| Crystal | Space group | System | Method | Remark | Result | experiment |
|---|---|---|---|---|---|---|
| Ge(100)-(2×1) slab with one OH at the same end of every dimer in a row and one H at the opposite end | - | O atom (in C4H10AlO; bonded to C and Al) of the adsorbed product of the step O-H* + AlMe2(OiPr) → O-AlMe(OiPr)* + CH4, coverage 0.78 per nm² | PBEsol ΔSCF on r²SCAN+rVV10 geometries | its lab check passed, but had no case like this; the product may have lower forms | core-level O 1s binding energy (from the vacuum level of the adsorbate-free surface, calibrated to one measured line) 535.17 eV | - |
| monoclinic ZrO2 | P21/c | Se on O's site, charge +3, spin 1/2, on the O site with 3 Zr at a mean 2.09 Å, about C1 symmetry, nucleus: Se with 2 O at 1.90 to 2.04 Å and 4 Zr at 2.58 to 3.03 Å, part of the defect and with the most spin | DD-PBE0 on HSE06 geometries | this charge is never the stable one; the isotropic part lacks core polarization | isotropic ⁷⁷Se hyperfine coupling a 832 MHz; axial ⁷⁷Se hyperfine coupling b (A∥ = a + 2b) 273 MHz | - |
| decomposition of adsorbed Ru(C<sub>2</sub>H<sub>5</sub>)Cl(CO)<sub>3</sub> to adsorbed RuCl(CO)<sub>3</sub> and adsorbed C<sub>2</sub>H<sub>5</sub> on Al/Ru-terminated RuAl(110) | - | - | harmonic transition-state theory on optB88-vdW//rev-vdW-DF2 | the same calculation in rev-vdW-DF2 missed its lab check on barriers | log10 of the backward rate constant in s⁻¹ (300 °C, per site at unit coverages) -1.2 | - |
| the reaction Rh(acac)(CO)2* + O* → Rh(CH3C(O)CHC(CH2)O)(CO)2* + OH* on Rh(100) | - | acac: acetylacetonate | r²SCAN+rVV10//rev-vdW-DF2 | the same calculation in rev-vdW-DF2 missed its lab check | activation barrier from the separately adsorbed reactants 0.96 eV | - |
| bond-scission step SiCl<sub>3</sub>OCH(CH<sub>2</sub>N(CH<sub>3</sub>)<sub>2</sub>)(CH<sub>3</sub>)* -> SiCl<sub>2</sub>OCH(CH<sub>2</sub>N(CH<sub>3</sub>)<sub>2</sub>)(CH<sub>3</sub>)* + Cl* on Ni/Si-terminated NiSi(010) in the b < a < c axis setting | - | - | RPBE//rev-vdW-DF2 | the surface itself rearranges; it probably has a faster way to split; may include a sideways shift of the top layer, which this method favours; DFT didn't follow the whole path | activation barrier from the adsorbed reactant 1.04 eV | - |
| wurtzite gallium mononitride | - | W substitutional on Ga (W<sub>Ga</sub>), charge +1, 2 unpaired electrons | DFT-PBEsol | from a small supercell, whose images affect the defect strongly | on-site force constant of W (softest direction) 19.8 eV/Å²; on-site force constant of W (intermediate direction) 26.5 eV/Å²; on-site force constant of W (stiffest direction) 26.5 eV/Å² | - |
| dihafnium silicide | I4/mcm | anti-site disordering, long-range order parameter 0.74, where 1 is ordered and 0 random | DFT-PBEsol | - | density of states at the Fermi level 0.62 states/(eV atom); energy above the perfect crystal 0.283 eV/atom | - |
| copper dialuminide | I4/mcm | K substitutional on Cu (K<sub>Cu</sub>), rich limits set by the pure elements or spontaneous vacancies, ignoring other compounds | RPBE on r²SCAN geometries | not checked against measurements | solution energy (Cu-rich, K from bulk K) 5.09 eV; solution energy (Al-rich, K from bulk K) 4.63 eV | - |
| β-Si<sub>3</sub>N<sub>4</sub>(0001) surface with 6.0 OH/nm² and 6.0 NH/nm² | - | one impact of a neutral 25 eV Ar atom, incident along the normal, on a line that passes 1.51 Å from H 1.1 Å above the top and 0.44 Å from H 0.5 Å above the top, slab at 0 K | r²SCAN molecular dynamics | not checked against measurements; one trajectory, not a mean | kinetic energy of the reflected Ar 4.60 eV; share of its energy that the reflected Ar keeps 18.4 %; exit angle of the reflected Ar (from the normal) 18 degrees; scattering angle of the reflected Ar (from its incident direction) 162 degrees | - |
| hydroxylated α-cristobalite SiO<sub>2</sub>(101) (single silanols, 4.9 OH/nm²) | - | band of the bend of OH bonded to Hf and Si (mixed with the Si-O stretch of OH bonded to Si; bend of OH bonded to Si; 2 modes per cell) at the reacting site before the step Hf-O-H* + Ti(OMe)4 → Hf-O-Ti(OMe)3* + MeOH (earlier: HfCl4 binds at O-H and loses Cl as HCl, then H2O replaces the grafted group's Cl with OH, releasing HCl (three times)), 1.6 nm² cell | r²SCAN+rVV10 | such values missed their lab check in r2SCAN+rVV10 | harmonic wavenumber (intensity-weighted mean) 1005 cm-1 | - |
| TaCl* decomposition into Ta* and Cl* on the Al-terminated (110) surface of Al<sub>3</sub>Ta precovered with 2.9 I atoms per nm² | - | 1.4 nm² cell | harmonic transition-state theory on rev-vdW-DF2 | this method missed its lab check on clean surfaces' barriers; an adsorbed state may be short-lived | log10 of the forward rate constant in s⁻¹ (200 °C) 7.7; log10 of the forward rate constant in s⁻¹ (300 °C) 8.5; log10 of the forward rate constant in s⁻¹ (400 °C) 9.1; log10 of the backward rate constant in s⁻¹ (300 °C, per site at unit coverages) 10.0 | - |
| uncovered Pd(111) surface | - | reaction WF6 → WF5* + F* (dissociative adsorption), 1.05 nm² cell | transition-state theory on r²SCAN+rVV10 | this method missed its lab check on barriers; r2SCAN+rVV10's magnetism here may be an artefact | log10 of the rate constant of crossing the barrier in s⁻¹ (from the adsorbed state, 300 °C) 3.2; log10 of the rate constant of crossing the barrier in s⁻¹ (from the adsorbed state, 400 °C) 4.5 | - |
| vapor-phase conversion of Ta(CH<sub>3</sub>)<sub>3</sub>Cl<sub>2</sub> to Ta(CH<sub>3</sub>C(O)O)(CH<sub>3</sub>)<sub>3</sub>Cl by protonolysis with CH<sub>3</sub>C(O)OH (byproduct HCl) | - | - | PW6B95-D3(BJ)//ωB97X-D3(BJ) | the same calculation in ωB97M-V missed its lab check on activation energies; the saddle lies below the separated products | activation enthalpy at 298 K (from separated reactants, singlet path) -2.2 kJ/mol | - |
| C transport along the (11-24)/[1-100] symmetric tilt grain boundary in hexagonal close-packed Ru | - | - | DFT-r2SCAN | this method missed its lab check | migration barrier of the interstitial C (along [1-100]) 1.67 eV; migration barrier of the interstitial C (along [22-4-3]) 1.35 eV | - |
| ordered ZnSe<sub>0.25</sub>S<sub>0.75</sub> | P-43m | P at an interstitial site (P<sub>i</sub>), an ordered alloy, in the growth that favours it most, with chemical potentials relative to the elements of 0 eV for P | r²SCAN with HSE06 band edges | a lower state may be missing; not checked against measurements | formation energy with Fermi level at valence band top (charge +2) 1.85 eV; formation energy with Fermi level at valence band top (charge +1) 2.35 eV; formation energy with Fermi level at valence band top (charge 0) 3.31 eV; formation energy with Fermi level at valence band top (charge -1) 5.44 eV; formation energy with Fermi level in mid gap 3.31 eV | - |
| indium zinc oxide (amorphous, 1 In per 2 Zn) | - | random O atom, defect-free | LAK with a full core hole on r²SCAN geometries | such values missed their lab check; a learned potential made the glass | onset of the O K-edge absorption (where the cross-section reaches 0.25 Mb, with 1 eV broadening, calibrated to ZnO's measured peak, mean over the 6 sites where it's bonded to 3 In and 1 Zn) 531.63 eV; onset of the O K-edge absorption (where the cross-section reaches 0.25 Mb, with 1 eV broadening, calibrated to ZnO's measured peak, mean over the 19 sites where it's bonded to 1 In and 3 Zn) 531.85 eV; onset of the O K-edge absorption (where the cross-section reaches 0.25 Mb, with 1 eV broadening, calibrated to ZnO's measured peak, mean over the 3 sites where it's bonded to 4 Zn) 532.14 eV; centroid of the O K-edge absorption (over 528 to 548 eV, with 1 eV broadening, calibrated to ZnO's measured peak, mean over 56 sites) 538.37 eV; centroid of the O K-edge absorption (over 528 to 548 eV, with 1 eV broadening, calibrated to ZnO's measured peak, lowest of 56 sites) 537.80 eV; centroid of the O K-edge absorption (over 528 to 548 eV, with 1 eV broadening, calibrated to ZnO's measured peak, highest of 56 sites) 538.81 eV | - |
| rutile TiO2 | P42/mnm | Au on Ti's site, net spin 0 μB at charge +1 and 1 μB at charge 0 | DD-r²SCAN | one charge is never the lowest (negative U); depends on the cell's size; a lower state was found; from an extrapolated curve; such barriers missed their lab check, and real ones can be far lower | classical capture barrier from the configuration-coordinate curves (electron capture at charge +1) 0.13 eV | - |
| surface reaction SiBrI<sub>3</sub>(ads) → SiI<sub>3</sub>(ads) + Br(ads) on C49-TiSi<sub>2</sub>(021) with Si termination (lattice parameters a < c < b) | - | - | rev-vdW-DF2 | a lower path, on which other bonds change too, may exist; further bonds break past the saddle | Br-Si distance in the transition state (breaking bond) 2.53 Å; magnitude of the transition state's imaginary frequency (rigid slab) 54 cm-1; net Bader charge on the adsorbate in the transition state -0.34 e; zero-point correction to the forward barrier -0.02 eV | - |
| the transition state of the gas-phase reaction MoH2Cp2 + Si(CH3)(OSiH3)3 → MoH2(CH3)Cp + Si(OSiH3)3(cyclo[CHCHCHCHCH]) | - | singlet path, step 1 of 2; second reactant: a molecular model of a methyl; surface modeled: a low-k organosilicate | ωB97X-D3(BJ) | - | magnitude of the imaginary frequency 173 cm-1; Mo-Si distance (additional bond between the two reactants) 2.74 Å; Mo-Si Mayer bond order (additional bond between the two reactants) 0.44; H-Si distance (additional bond between the two reactants) 1.69 Å; H-Si Mayer bond order (additional bond between the two reactants) 0.38; total Hirshfeld charge on the first reactant's atoms 0.22 e | - |
| reaction TiCpCl3* + H* → TiCpCl2* + HCl* on Al-terminated Al3Ti(110) precovered with 17.1 H per nm² | - | 1.4 nm² cell | rev-vdW-DF2 | the layer rearranges into a higher form than its reference, and a lower one may exist; the search may have missed a lower arrangement of the layer | Ti-Cl distance in the transition state (breaking bond) 3.01 Å; Cl-H distance in the transition state (forming bond) 1.35 Å; magnitude of the transition state's imaginary frequency (rigid slab) 63 cm-1; zero-point correction to the forward barrier 0.00 eV | - |
| zinc-blende CdS | F-43m | I on S's site | r²SCAN with HSE06 band edges + a hydrogenic model with r²SCAN's band mass | this method missed its lab check | transition level above valence band (+1/0) 2.08 eV; transition level below conduction band (+1/0) 0.03 eV | CdS (P63mc): defect level below the conduction band 32.1 meV (for I, donor), defect level below the conduction band 32.1 meV (for I, donor, S site) |
| dissociation of adsorbed Mo(CH<sub>2</sub>CHCH<sub>2</sub>)<sub>4</sub> to adsorbed Mo(CH<sub>2</sub>CHCH<sub>2</sub>)<sub>3</sub> and CH<sub>2</sub>CHCH<sub>2</sub> on the Mo(110) surface with NH preadsorbed at a coverage of 9.1 nm⁻² | - | 1.75 nm² cell | optB88-vdW//rev-vdW-DF2 | the same calculation in rev-vdW-DF2 missed its lab check on clean surfaces' barriers; the layer has a lower arrangement that the search missed; any barrier to entering the layer is left out | energy of the transition state relative to the gas-phase reactant -0.51 eV | - |
| bulk AlP (F-43m) in which 3.12% of the aluminum sites are occupied by carbon (impurity density 7.6×10²⁰ cm⁻³) | - | periodic array of neutral dopants, at the undoped r2SCAN lattice, no spin-orbit coupling | TASK on r²SCAN geometries | not checked against measurements | shift of the valence band edge on doping (aligned at the host's cores) 0.046 eV; spectral weight kept by the valence band edge 97 %; share of the valence band edge on C 0.4 %; spin splitting of the valence band edge (minority minus majority) 0.018 eV; shift of the conduction band edge on doping (aligned at the host's cores) 0.000 eV; spectral weight kept by the conduction band edge 93 % | - |
| sapphire (aluminum(III) oxide) | - | Ga-Ga pair (Ga<sub>Al</sub>–Ga<sub>Al</sub>), charge -1, spin 1/2, about C1 symmetry, nucleus: Ga with 6 O at 1.86 to 2.12 Å, part of the defect, 2.85 Å from the atom with the most spin | DFT-HSE06 | this charge is never the stable one; the isotropic part lacks core polarization | isotropic ⁶⁹Ga hyperfine coupling a 28.5 MHz; axial ⁶⁹Ga hyperfine coupling b (A∥ = a + 2b) -0.23 MHz | - |
| the gas-phase protolysis ZrClI3 + HI → ZrI4 + HCl | - | - | PBE0-D3(BJ)//ωB97X-D3(BJ) | the same calculation in ωB97M-V missed its lab check on transition metals' reaction enthalpies | reaction enthalpy at 298 K 8.8 kJ/mol | - |
| InP (110) surface, no adsorbates | - | etch step CF4(g) → CF3 (on 1 P) + F (on 1 In) (CF4 breaking its C-F bond), 1.47 nm² cell | r²SCAN+rVV10 | - | F-C distance at the transition state (a bond that the reaction breaks) 1.96 Å; lower bound on the transition state's imaginary frequency 306 cm-1 | - |
| monoclinic HfO2 | P21/c | Nb on Hf's site next to Si on Hf's site, net spin 0 μB at charge +1 and 1 μB at charge 0 | HISS + one-dimensional multiphonon theory with HSE06 coupling | other routes probably dominate; such values missed their lab check badly, and real capture can be far faster | direct multiphonon capture cross-section at 300 K (electron capture at charge +1) 2.2e-16 cm² | - |
| hydroxylated bixbyite In<sub>2</sub>O<sub>3</sub>(111) surface with a bridging OH density of 3.4 nm⁻² | - | reaction O-H* + (O)2InMe* → (O)3In* + CH4 (later ligand exchange; following O-H* + InMe3 → O-InMe2* + CH4 and then O-H* + O-InMe2* → (O)2InMe* + CH4; the grafted In is bonded to three O of the surface), 1.78 nm² cell | r²SCAN+rVV10 | charge probably enters the slab's conduction band, so it's sensitive to the k-mesh and method; the saddle covers only a later part of the step | H-C distance at the transition state (a bond that the reaction forms) 1.18 Å; In-O distance at the transition state (a bond that the reaction forms) 1.99 Å; O-H distance at the transition state (a bond that the reaction breaks) 1.40 Å; In-C distance at the transition state (a bond that the reaction breaks) 3.38 Å; lower bound on the transition state's imaginary frequency 419 cm-1 | - |
| 4H-polytype SiC(0001) with every topmost Si atom bearing one OH | - | ordered monolayer of the silanetriol C11H26O3Si (O-H* + R-Si(OH)3 → O-Si(OH)2R* + H2O, R = undecyl), 4.88 molecules per nm², 2 per cell | rev-vdW-DF2 | this kind of calculation missed its lab check; on the hexagonally stacked one of this polytype's two terraces; such tilts were far too large; the silanes aren't cross-linked | mean tilt of the tails from the surface normal 32 degrees | - |
| amorphous In-Ga-Zn-O (In:Ga:Zn = 3:2:1) | - | O atom (neighbours Ga at 1.83 Å (which has 4 O), Ga at 1.88 Å (4 O), Ga at 1.92 Å (5 O); 2.4 Å from the defect) at an O vacancy (charge 0; the missing O was bonded to 2 In and 2 Ga; nearest metals In at 1.9 Å, Ga at 2.2 Å, In at 2.3 Å, Ga at 2.4 Å and In at 2.9 Å) | LAK with a full core hole on r²SCAN geometries | such values missed their lab check; a learned potential made the glass | shift of the onset of the O K-edge absorption (relative to the same atom without the defect) -0.01 eV; shift of the centroid of the O K-edge absorption (relative to the same atom without the defect) -0.05 eV | - |
| aluminium | Fm-3m | substitutional Sb on the Al site at the 1/2⟨110⟩ 60° dislocation, Burgers vector 1/2⟨110⟩, line along ⟨110⟩, glide plane (111), one defect per 8.5 Å of line | DFT-PBEsol | - | distance from Sb to its nearest atom (at the core) 2.84 Å; Löwdin charge of Sb (at the core) 0.30 e; distance of its best site from the core's centre 1.4 Å; excess Voronoi volume of its best site in the clean core 7.1 % | - |
| zincblende ZnS(110) surface with one H<sub>2</sub>S adsorbed per surface Zn atom and 1/3 of the molecules dissociated to SH + H | - | gain peak (mostly the antisymmetric deformation of CH3 bonded to Si; the higher in wavenumber of 2 such) in the infrared difference spectrum (after less before, reacting groups only, field normal to the surface, 20 cm-1 line width) of the step S-H* + SiMe3(NMe2) → S-SiMe3* + HNMe2, 1.2 nm² cell | r²SCAN+rVV10 | not checked against measurements; the product may have lower forms | infrared intensity gained (per cell, as that of one line of the same height) 3.7 km/mol | - |